DFT results

Within HSE06, Sc on Mg's site next to interstitial H in MgO in Fm-3m (charge +1, spin 1/2, about C3v symmetry, nucleus: Mg with 1 H at 1.88 Å and 6 O at 2.04 to 2.24 Å, 1.88 Å from the atom with the most spin, mean of 3 alike) (remark: this charge is never the stable one; the isotropic part lacks core polarization) is found to have a smallest-magnitude principal value of the ²⁵Mg hyperfine tensor of 1.48 MHz, a ²⁵Mg HFC principal component A_ii (middle in magnitude) of 3.01 MHz and a principal value of A(²⁵Mg) with the greatest magnitude of 3.04 MHz.